First-principles data

With r2SCAN, we obtain for Na2ReF7 (C2/c) a principal component of the electric field gradient at the sodium site of 0.66 ×10²¹ V/m², an asymmetry parameter of the electric field gradient at Na of 0.19, an absolute value of eQV_zz/h at the sodium nucleus of 1.65 MHz, a highest ν_NQR(Na) of 0.832 MHz, a principal component of the electric field gradient at the rhenium site of -18.2 ×10²¹ V/m² and an asymmetry parameter of the electric field gradient at Re of 0.53.